r²SCAN+rVV10 predicts that a surface Hf atom (bonded to 5 O, and to F of the adsorbate; 0.8 Å below the adsorbate-free surface's top heavy atom) beside intact adsorbed XeF2 on clean m-HfO2(001) (coverage 0.95 × 10¹⁴ cm⁻²) (remark: the surface is metastable, as it has a lower form; at best metastable, as a reacted form is lower) has a shortest bond length Hf-O of 1.95 Å, a longest bond length Hf-O of 2.39 Å and a bond length Hf-F (to the adsorbate) of 2.22 Å.